formula; case; functional; remark; result
wurtzite GaN with Sc on 50% of the cation sites; (0001) film at -2% biaxial strain, one quasi-random Ga24Sc24N48 cell; DFT-LDA; the same calculation in HSE06 missed its lab check; calculated E_gap (counting any defect levels) 3.01 eV
TiO₂ (anatase); biaxially strained (101) film, ε = 0%, space group I41/amd; HSE06 on r2SCAN+rVV10 geometries; not checked against measurements; calculated E_gap 3.69 eV